| Crystal | Case | Method | Remark | Result |
|---|---|---|---|---|
| the reaction H2O* → OH* + H* on Ru(0001) precovered with 1.9 chd per nm² | 1.59 nm² cell, chd: 1,3-cyclohexadiene | RPBE//rev-vdW-DF2 | not checked against measurements | reaction energy (each species adsorbed separately) -0.50 eV |
| amorphous SrTiO3 | reaction Sr-O + HCl → Sr-Cl + H-O of one molecule with one Sr-O bond, at one 2.48 Å bond picked as typical, with the attacked Sr bonded to 6 O, and the leaving O to 1 Ti and 3 Sr at angles of 99°, 110° and 149° to the bond | r2SCAN on r2SCAN+rVV10 geometries | the same calculation in r2SCAN+rVV10 missed its lab check on reaction energies; a learned potential made the glass; other bonds change too; the search is unsure in glasses with a metal; the molecule falls apart with no barrier; the attacked bond doesn't fully break | reaction energy (from the free gas and the empty glass, negative if favourable) -0.01 eV |
| reaction SiH3CH3* → SiH2CH3* + H* on Si-terminated PtSi(011) (axes b < a < c) precovered with 3.8 CH3 per nm² | lateral cell area: 1.58 nm² | optB88-vdW//rev-vdW-DF2 | not checked against measurements | reaction energy (each species adsorbed separately) -1.21 eV |
| Ta(110) with 3.3×10¹⁴ cm⁻² Br adsorbed on the terrace | etch step *TaBr + *Br → TaBr2(g) (the Ta is an adatom, and takes Br from the terrace), A = 1.23 nm² per surface cell | RPBE//r2SCAN+rVV10 | not checked against measurements; its electronic state is in doubt; the open-shell product is less sure | reaction energy (to the separated products) 4.08 eV |
| cleavage of adsorbed cyclo[CH(SiI)CHCHCHCH] into adsorbed cyclopentadienyl and adsorbed SiI on the mixed Co/Si-terminated CoSi2(110) surface | - | RPBE//rev-vdW-DF2 | not checked against measurements | reaction energy (each species adsorbed separately) -0.61 eV |
| Al(CH3)3* + CuI* -> Al(CH3)3I* + Cu* on Al/Cu-terminated η2 CuAl (001) (lattice parameters b < c < a) | - | r2SCAN+rVV10//rev-vdW-DF2 | this method puts whole depositions too far uphill | reaction energy (each species adsorbed separately) 1.03 eV |
| decomposition of adsorbed SiFI2 to adsorbed SiI2 and adsorbed F on silicon-terminated HfSi(210) (indexed with b < c < a) | - | RPBE//rev-vdW-DF2 | not checked against measurements | reaction energy (each species adsorbed separately) -0.23 eV |
| reaction HfHCp(NH)Cl* → HfHCp(NH)* + Cl* on Hf/N-terminated HfN(100) | - | optB88-vdW//rev-vdW-DF2 | this method puts whole depositions too far uphill | reaction energy (each species adsorbed separately) -0.01 eV |
| surface step CHOH* → CH* + OH* on molybdenum/silicon-terminated tetragonal MoSi2(110) | - | rev-vdW-DF2 | not checked against measurements | reaction energy (each species adsorbed separately) -2.00 eV |
| amorphous hydrogenated silicon-rich nitride (SiN:H) with 13 atomic percent hydrogen (simulation cell Si52N56H16) | reaction Si-N + HCl → Si-Cl + H-N of one molecule with one Si-N bond, at one 1.76 Å bond picked for a low product, with the attacked Si bonded to 1 H, 2 N and 1 Si, and the leaving N to 3 Si at angles of 119° and 125° to the bond | r2SCAN+rVV10 | this method missed its lab check on reaction energies; the glass is a bond-switching model | reaction energy (from the free gas and the empty glass, negative if favourable) -0.97 eV |
| decomposition of Si3H8* to SiH3SiH2* + SiH3* on t-WSi2(112) with Si termination and a precoverage of 14.5 Si/nm² | lateral cell area: 1.24 nm² | RPBE//rev-vdW-DF2 | not checked against measurements; the surface itself rearranges; the layer rearranges into a lower form than its reference; an adsorbed state may be short-lived; the search may have missed a lower arrangement of the layer | reaction energy (each species adsorbed separately) -1.31 eV |
| H-elimination step cyclo[CH2CH2CH2CH2CH2]* → cyclo[CH2CH2CH2CH2CH]* + H* on an Ir(100) slab | - | RPBE//rev-vdW-DF2 | not checked against measurements | reaction energy (each species adsorbed separately) -0.13 eV |
| HCHO* → CH2* + O* on the Al-terminated Ni2Al3(10-11) surface | - | rev-vdW-DF2 | not checked against measurements | reaction energy (each species adsorbed separately) -1.68 eV |
| CuCl (110) surface | ligand transfer Cl* + Al(CH3)3 → CH3* + AlCl(CH3)2, which hands CH3 to a top Cu atom (originally bonded to 3 Cl), A = 1.60 nm² per surface cell | rev-vdW-DF2//r2SCAN+rVV10 | not checked against measurements; the product has a lower form; the whole slab distorted, so it may not be the real surface | reaction energy (from the most strongly bound state found to the separated products) 1.23 eV |
| a-Ta3N5 | reaction Ta-N + NH3 → Ta-NH2 + H-N of one molecule with one Ta-N bond, one typical reaction site, bond length 2.04 Å, first shell of the attacked Ta: 6 N, of the leaving N: 4 Ta at 99°, 112° and 127° to the bond | r2SCAN+rVV10 | this method missed its lab check on reaction energies; a learned potential made the glass; other bonds change too; the search is unsure in glasses with a metal; the attacked bond doesn't fully break | reaction energy (from the free gas and the empty glass, negative if favourable) 1.13 eV |
| SiHCl3* → SiHCl2* + Cl* on Ni/Si-terminated NiSi(111) with 2.6 preadsorbed PF3 per nm² | lateral cell area: 1.16 nm² | optB88-vdW//rev-vdW-DF2 | not checked against measurements | reaction energy (each species adsorbed separately) -1.36 eV |
| reaction Zr(CH3O)* + H* → Zr* + CH3OH* on Al-terminated D023-ZrAl3(110) | - | r2SCAN+rVV10//rev-vdW-DF2 | this method puts whole depositions too far uphill | reaction energy (each species adsorbed separately) 1.78 eV |
| elementary step *SiBrI2 → *SiBrI + *I over Sc/Si-terminated ScSi(010) (lattice parameters ordered c < a < b) | - | optB88-vdW//rev-vdW-DF2 | not checked against measurements | reaction energy (each species adsorbed separately) -1.04 eV |
| the reaction CNH2* → CNH* + H* on Pt(111) | - | optB88-vdW//rev-vdW-DF2 | not checked against measurements | reaction energy (each species adsorbed separately) 0.65 eV |
| α-cristobalite SiO2(101) with 4.9 single silanols per nm² | reaction O-InMe2* + H → O-InMe* + CH4 (ligand's removal by a hydrogen atom; following O-H* + InMe3 → O-InMe2* + CH4; the grafted In is bonded to one O and one OH of the surface), 1.63 nm² cell | HSE06-D3(BJ)//r2SCAN+rVV10 with a ωB97M-V cluster correction | not checked against measurements | reaction energy (from the separated reactants to the separated products) -1.76 eV; reaction energy (from the separated reactants to the adsorbed products, before desorption) -1.93 eV; desorption energy of the gaseous product 0.16 eV |
| H transfer to the surface (Si3H8* → SiH3SiH2SiH2* + H*) on the Si-terminated Mo3Si(110) slab with a preadsorbed Br layer of 7.4 atoms nm⁻² | lateral cell area: 1.35 nm² | rev-vdW-DF2 | not checked against measurements; it may split as it lands | reaction energy (each species adsorbed separately) 0.23 eV |
| the reaction CH3CHCH* → CH3CCH* + H* on Al/Ru-terminated RuAl(110) | - | rev-vdW-DF2 | not checked against measurements | reaction energy (each species adsorbed separately) -0.76 eV |
| elementary step H2O(ads) → OH(ads) + H(ads) on Mo(110) at a toluene precoverage of 1.1 nm⁻² | lateral cell area: 1.75 nm² | optB88-vdW//rev-vdW-DF2 | not checked against measurements | reaction energy (each species adsorbed separately) -1.44 eV |
| fluorinated (-111) surface of monoclinic HfO2 with 18.3 F atoms per nm² | ligand transfer F* + CF3COOH → CF3COO* + HF, which hands CF3COO to a top Hf atom (originally bonded to 5 F and 3 O), A = 1.31 nm² per surface cell | RPBE//r2SCAN+rVV10 | not checked against measurements; the ligand ends on another atom; the starting site has a lower form; the surface is metastable, as it has a lower form | reaction energy (from the separated reactants to the separated products) 0.51 eV |